Q: What does DFT (r2SCAN) give for cubic ordered Mg0.25Zn0.75Te (#215)?
A: The D_calc is 5.081 g/cc, the average distance from each atom to its closest neighbor is 2.675 Å, the a-axis lattice constant is 6.204 Å and the average distance from the Te site to its 4 nearest neighbors is 2.687 Å.

Q: What does r2SCAN+SOC give for CaLaIrZn (Amm2)?
A: The enthalpy of formation is -0.5 eV/atom.

Q: What does HSE12s give for triclinic In6N2P2SbAs (#1)?
A: The average DOS within approximately ±0.4 eV of the Fermi level is 0.037 states/eV per atom.

Q: What does DFT (PBEsol) give for tetragonal Ti4PtAg (#123)?
A: The lowest zone-centre optic mode frequency (negative when imaginary) is 85.38 1/cm.

Q: What does TM give for tetragonal NiZnSi (#131)?
A: The average DOS within approximately ±0.2 eV of the Fermi level is 0.482 states/eV per atom.

Task: estimate the CHGNet 0.3.0 (machine-learned potential) result for full-Heusler FeCo2Ga (+1.5% strain along [111], no Poisson relaxation) (remark: without LO-TO splitting).
Answer: highest-frequency Γ mode without LO–TO splitting 148 1/cm

Q: What does r2SCAN+rVV10 give for monoclinic OsTlOCl4 (#12)?
A: The lowest zone-centre optic mode frequency (negative when imaginary) is 44.65 1/cm.

Task: estimate the DFT (PBEsol) result for tetragonal TiHf2Ga (#123).
Answer: theoretical bandgap 0.0 eV

Task: estimate the DFT (r2SCAN) result for orthorhombic LaYCo (#71) (uniaxially strained by -0.8% along [100]).
Answer: volume 26 Å^3/atom

Task: estimate the DFT (PBEsol) result for tetragonal LuMo5 (#123) (remark: without LO-TO splitting).
Answer: highest-frequency Γ mode without LO–TO splitting 262 1/cm

Task: estimate the DFT (PBEsol) result for tetragonal HfIr2Cu (#123).
Answer: enthalpy of formation -0.6 eV/atom

Q: What does rSCAN give for Be2TeO (P-4m2) (remark: doubtful: it includes the strain energy of another functional's geometry)?
A: The mixing enthalpy with respect to F-43m BeTe and F-43m BeO is 749.3 meV atom⁻¹.

Q: What does OFR2 give for monoclinic MgCdVO4 (#8)?
A: The enthalpy of formation is -2.1 eV/atom.

Task: estimate the PBEsol+SOC result for cubic Fe2Pd (#227).
Answer: total magnetic moment per atom 1.6 μ_B/atom

Task: estimate the DFT (PBEsol) result for MoRu3Cu2 (P4/mmm) (on the lattice of MoPt3Cu2).
Answer: average DOS within approximately ±0.2 eV of the Fermi level 1.442 states/eV per atom, Drude ħω_p (rms average over x, y and z) 5.956 eV, basal-plane Drude plasma energy ħω_p 6.638 eV, unscreened plasma frequency along c 4.275 eV, ρ × λ (directional average) 5.560 10⁻¹⁶ Ω m² and bulk resistivity × MFP, basal plane 4.542 10⁻¹⁶ Ω m²

Task: estimate the hybrid DFT (HSE06) result for LaPtCu4 (P-6m2) (on the lattice of SrPtCu4).
Answer: theoretical bandgap 0.0 eV